Compound & Space group & System & measured & Theory & Remark & Calculated band gap [eV] \\
\hline
Ga8Sn & I4/mmm & (101) surface, 8.0 Å film & - & HSE12 & - & 0.00 \\
RbCdBiBr5Cl & P1, no. 1 & - & - & DD-r²SCANH & - & 5.64 \\
MgZnGa & C2/m & (110) surface, 11.1 Å film & - & DFT (LDA) & - & 0.00 \\
In3AlGa2As3Sb3 & P31m, no. 157 & - & - & GAM & - & 0.00 \\
(110) MnPd3Al4 surface & P4/mmm, no. 123 & film 6.3 angstroms in thickness & - & HSE12 & - & 0.00 \\
Sc3BiTe2 & Immm & - & - & HSE12s & - & 0.00 \\
PdSn2 & Fm-3m & - & PdSn2 (phase not stated): band gap = 0 eV (a metal, no gap) & DFT-PBEsol & - & 0.00 \\
IrNi & I4_1/amd, no. 141 & - & - & TM & - & 0.00 \\
rocksalt yttrium nitride & Fm-3m, no. 225 & - & band gap = 1.5 eV & DFT-PBEsol & doubtful: the gap is so narrow that the bands may be crossed or inverted & 0.08 \\
YbPb3 & - & (111)-oriented film, approximately 8 Å thick & - & DFT-HSE06 & - & 0.00 \\
FePtCu2 & I-4m2, no. 119 & - & - & DFT-r2SCAN & - & 0.00 \\
InAuZrTe3 & Cmcm & (010) surface, 7.5 Å film & - & SG4 & - & 0.00 \\